First-principles data

ordered Mg0.75Cd0.25O in P3m1; PBEsol; volume 13 Å³ per atom
BaIrNiAg in R3m; LDA; theoretical band gap 0.0 eV
BaSr3Mg2As2P2 in Cm; mBEEF; volume 29 Å³ per atom
Cs3KAu2AsP in Pm; PBEsol0; theoretical smallest direct gap 2.099 eV